Simulation summary

With DFT-r2SCAN, we obtain for a freestanding (112) thin film (t = 0.66 nm) of niobium phosphide (NbP) in I41md (6 atomic planes, different top and bottom terminations (top: Nb), ordered array of 3.4 O adatoms per nm² on the upper surface) a height of O above the film's highest atom of 1.25 Å and a shortest distance from adsorbed O to Nb of 1.95 Å.